DFT results

Compound; System; Method; Remark; Ground-state Bader charge of C [e]; Bader atomic charge q(C) in the core-hole final state, hole charge counted [e]; Increase in the adsorbate's Bader electron population with the core hole (an overestimate of the charge transfer); Spread of initial-state C 1s binding-energy shifts over like sites (maximum minus minimum) [eV]
α-cristobalite SiO2(101) surface with 4.9 single silanol groups per nm²; "C atom (in C9H16HfN2; bonded to 3 H and N; one of 3 alike) of the adsorbed product of the step O-Hf(C5H5)(NMe2)2* + H → O-Hf(C5H5)(NMe2)(NMeCH2)* + H2 (earlier: HfCp(NMe2)3 binds at O-H and loses NMe2 as HNMe2), coverage 0.61 per nm²"; r2SCAN on r2SCAN+rVV10 geometries; the product may have lower forms; 0.35; -0.78; 0.09; 0.30